First-principles data

r2SCAN gives a dilute Dy impurity in WNbTa (No. 42) a dilute heat of solution of Dy of 2.00 eV, a solution energy of Dy referenced to its chemical potential at saturation of 2.00 eV and a ΔV_rel(Dy) of 9.0 Å^3.